formula; functional; separation between the metal and substrate slabs [Å]
Ni(111) on MgTiO3(0001) (ilmenite structure); r2SCAN+rVV10; 2.20
Cr(110) on Ta2O5(100) (B-type pentoxide structure); r2SCAN+rVV10; 1.66
Sb (0001) on top of MgO (110); r2SCAN+rVV10; 2.59
Cu3Au (111) on top of anatase-type TiO2 (101); r2SCAN+rVV10; 2.07
W (110) on top of LiTaO3 (10−10); r2SCAN+rVV10; 1.27
Cd(0001) on NaCl(110) (rock salt structure); r2SCAN+rVV10; 3.23
Rh (111) on top of SnO2-terminated BaSnO3 (001); r2SCAN+rVV10; 2.20
Cu (111) on top of Cu2O (111); r2SCAN+rVV10; 1.67
Ru(0001) on Ta2O5(111) (B-type pentoxide structure); r2SCAN+rVV10; 1.91
Ag(111) on Ti-ended PbTiO3(100) (tetragonal perovskite structure); r2SCAN+rVV10; 2.45
RuAl (110) on top of polar orthorhombic hafnia-type ZrO2 (210); r2SCAN+rVV10; 1.70
Rh (001) on top of Pb-terminated PbTiO3 (100); r2SCAN+rVV10; 2.23
NiAl (110) on top of Hf-terminated SrHfO3 (101); r2SCAN+rVV10; 2.09
Ti (0001) on top of ZrO2-terminated BaZrO3 (001); r2SCAN+rVV10; 1.38
TiN (001) on top of Zr-terminated CaZrO3 (010); r2SCAN+rVV10; 2.11
Cu (111) on top of MgGa2O4 (001); r2SCAN+rVV10; 2.36